amorphous SiO2 with one OH group to six Si (modelled as Si36O75H6), reaction Si-O + HBr → Si-Br + H-O of one molecule with one Si-O bond, at one 1.61 Å bond picked for a low product, with the attacked Si bonded to 4 O, and the leaving O to 2 Si at an angle of 141° to the bond
functional: PBE0-D3(BJ) on r2SCAN+rVV10 geometries
remark: the same calculation in r2SCAN+rVV10 missed its lab check on reaction energies; the glass is a bond-switching model
reaction energy ΔE referenced to the isolated molecule and the bare glass, negative if favorable: -0.15 eV

amorphous Y2Si2O7, reaction Y-O + NH3 → Y-NH2 + H-O of one molecule with one Y-O bond, lowest found in a search over such bonds
functional: r2SCAN on r2SCAN+rVV10 geometries
remark: the same calculation in r2SCAN+rVV10 missed its lab check on reaction energies; a learned potential made the glass; the search is unsure in glasses with a metal; the attacked bond doesn't fully break
reaction energy ΔE referenced to the isolated molecule and the bare glass, negative if favorable: -0.30 eV

wurtzite-phase ZnO(101̄0) carrying 3.0 terminal OH/nm², 3.0 bridging OH/nm² and 3.0 H₂O/nm², reaction O-H* + SiH2(NEt2)2 → O-SiH2(NEt2)* + HNEt2 (first ligand exchange), periodic surface cell, 1.34 nm²
functional: RPBE//r2SCAN+rVV10
remark: not checked against measurements; the by-product is still bonded
reaction energy ΔE, separated reactants → adsorbed products (before desorption): 0.96 eV
energy cost of desorbing the gaseous product from the surface: -0.40 eV

hydroxylated α-Al₂O₃(0001), with 15.3 bridging OH per nm², reaction O-H* + SnMe(NMe2)3 → O-SnMe(NMe2)2* + HNMe2 (first ligand exchange), slab area 1.37 nm² per cell
functional: r2SCAN+rVV10
remark: not checked against measurements; other bonds change too
E_rxn (non-interacting reactants to non-interacting products): -1.37 eV

the reaction Ti(cyclo[CCHCHCHCHCH])* → Ti* + cyclo[CCHCHCHCHCH]* on Si/Ti-terminated C54-TiSi2(131) (axes a < b < c)
functional: r2SCAN+rVV10//rev-vdW-DF2
remark: this method puts whole depositions too far uphill
reaction energy at infinite separation of the adsorbed species: 0.84 eV

bond scission of adsorbed HCOO that gives CO₂* and H* on rhodium (100)
functional: r2SCAN+rVV10//rev-vdW-DF2
remark: not checked against measurements
reaction energy at infinite separation of the adsorbed species: -0.16 eV

clean InP(110) surface, etch step (*F)(*P)(*PF)2InF2 → the surface without it + InF3(g) (InF3 leaving; once the site has reacted with 3 F2), 1.47 nm^2 surface supercell
functional: HSE06-D3(BJ)//r2SCAN+rVV10
remark: not checked against measurements; other bonds change too
reaction energy to the separated products: 2.60 eV
desorption energy of the gaseous reaction product: 2.13 eV

otherwise pristine GaP(110) surface, reaction PH2* + H* → PH* + H2(g) (elimination from an adsorbed fragment; the group's H leaves with the other site's H, and its P atom bonds to that site) at two bonded surface atoms (Ga-PH2 and P-H), slab area 1.25 nm² per cell
functional: rev-vdW-DF2//r2SCAN+rVV10
remark: not checked against measurements; the surface rearranged as it relaxed
reaction energy to the separated products: 1.00 eV
ΔEr to the adsorbed state, before desorption: 0.97 eV
ΔE for desorption of the volatile product: 0.04 eV

reaction Al(C2H5)(EtCp)* → Al(C2H5)* + (EtCp)* on Al-terminated NiAl(100)
functional: r2SCAN+rVV10//rev-vdW-DF2
remark: this method puts whole depositions too far uphill; an adsorbate's ring lies on the surface, and has nearly left its metal
reaction energy at infinite separation of the adsorbed species: -1.35 eV

decomposition of adsorbed Co(CH₂CHCH)(CO)₃ to adsorbed Co(CO)₃ and adsorbed CH₂CHCH on Co/Si-terminated CoSi₂(110)
functional: optB88-vdW//rev-vdW-DF2
remark: this method puts whole depositions too far uphill
reaction energy at infinite separation of the adsorbed species: -1.29 eV

the reaction SiI2OCH(CH2N(CH3)2)(CH3)* → dmap* + SiI2* on Ni/Si-terminated NiSi(010) (axes b < a < c), dmap: 1-dimethylamino-2-propoxide
functional: rev-vdW-DF2
remark: not checked against measurements; the surface itself rearranges
reaction energy at infinite separation of the adsorbed species: -0.57 eV

ScF3(100) at its fivefold site, ligand transfer F* + AlCl(CH3)2 → CH3* + AlFCl(CH3), which hands CH3 to a top Sc atom (originally bonded to 5 F; already with 1 CH3 in place of as many F), 1.62 nm² cell
functional: HSE06-D3(BJ)//r2SCAN+rVV10
remark: not checked against measurements; a state may be metastable
reaction energy from the separated reactants to the separated products, in the surface's lowest form found: 1.28 eV

reaction AlCpI* → Al(Cp)* + I* on Al/Cu-terminated θ-CuAl2(101)
functional: optB88-vdW//rev-vdW-DF2
remark: this method puts whole depositions too far uphill
reaction energy at infinite separation of the adsorbed species: -0.24 eV

H elimination from adsorbed CH₂CHCH₂ to adsorbed CH₂CHCH on Si-terminated RhSi(011) (MnP-type, lattice axes b < a < c) carrying 6.3 Cl/nm², cell cross-section 1.58 nm^2
functional: rev-vdW-DF2
remark: not checked against measurements
reaction energy at infinite separation of the adsorbed species: -0.18 eV

vitreous LaAlO₃, reaction Al-O + HCl → Al-Cl + H-O of one molecule with one Al-O bond, at one 1.74 Å bond picked for a low transition state and for a low product, with the attacked Al bonded to 4 O, and the leaving O to 2 Al and 1 La at angles of 121° and 143° to the bond
functional: r2SCAN on r2SCAN+rVV10 geometries
remark: the same calculation in r2SCAN+rVV10 missed its lab check on reaction energies; a learned potential made the glass; other bonds change too; the search is unsure in glasses with a metal; the molecule splits at another bond first; the attacked bond doesn't fully break
reaction energy ΔE referenced to the isolated molecule and the bare glass, negative if favorable: -1.14 eV

the reaction Si(CH3)3(OH)* → Si(CH3)2(OH)* + CH3* on W(110)
functional: RPBE//rev-vdW-DF2
remark: not checked against measurements
reaction energy at infinite separation of the adsorbed species: -0.51 eV